{"compound": "Cd7SrP", "space_group": "I4mm", "method": "DFT-r2SCAN", "width of the photon-energy interval showing hyperbolic behaviour [eV]": 0.00, "CIELAB chroma": 1, "CIELAB lightness": 84, "a* value": 0.00, "CIELAB yellow-blue coordinate b*": -1, "minimum plasma energy over polarizations [eV]": 2.81}
{"compound": "AlAuTi", "space_group": "P63/mmc", "method": "r2SCAN+rVV10", "width of the photon-energy interval showing hyperbolic behaviour [eV]": 0.00, "CIELAB chroma": 5, "CIELAB lightness": 77, "a* value": 0.00, "CIELAB yellow-blue coordinate b*": 5, "minimum plasma energy over polarizations [eV]": 1.78}
{"compound": "Al3GaAu2", "space_group": "R3m", "method": "DFT-r2SCAN", "width of the photon-energy interval showing hyperbolic behaviour [eV]": 0.00, "CIELAB chroma": 22, "CIELAB lightness": 66, "a* value": 22, "CIELAB yellow-blue coordinate b*": -4, "minimum plasma energy over polarizations [eV]": 7.50}
{"compound": "iridium monoboride (IrB)", "space_group": "Cmcm", "method": "DFT-r2SCAN", "width of the photon-energy interval showing hyperbolic behaviour [eV]": 0.00, "CIELAB chroma": 1, "CIELAB lightness": 75, "a* value": 1, "CIELAB yellow-blue coordinate b*": -1, "minimum plasma energy over polarizations [eV]": 2.87}
{"compound": "TlGeH", "space_group": "P-3m1", "method": "r2SCAN+rVV10", "width of the photon-energy interval showing hyperbolic behaviour [eV]": 0.48, "CIELAB chroma": 5, "CIELAB lightness": 64, "a* value": 4, "CIELAB yellow-blue coordinate b*": 3, "minimum plasma energy over polarizations [eV]": 1.62}
{"compound": "InRh2Lu", "space_group": "Fm-3m", "method": "r2SCAN+rVV10", "width of the photon-energy interval showing hyperbolic behaviour [eV]": 0.00, "CIELAB chroma": 10, "CIELAB lightness": 71, "a* value": 10, "CIELAB yellow-blue coordinate b*": -3, "minimum plasma energy over polarizations [eV]": 3.28}
{"compound": "In2NiCa", "space_group": "Cmcm", "method": "DFT-r2SCAN", "width of the photon-energy interval showing hyperbolic behaviour [eV]": 0.00, "CIELAB chroma": 3, "CIELAB lightness": 77, "a* value": -1, "CIELAB yellow-blue coordinate b*": -3, "minimum plasma energy over polarizations [eV]": 3.68}
{"compound": "RhLu4I5", "space_group": "C2/m", "method": "r2SCAN+rVV10", "width of the photon-energy interval showing hyperbolic behaviour [eV]": 0.67, "CIELAB chroma": 2, "CIELAB lightness": 56, "a* value": -1, "CIELAB yellow-blue coordinate b*": -1, "solar absorptivity of a planar surface [%]": 73}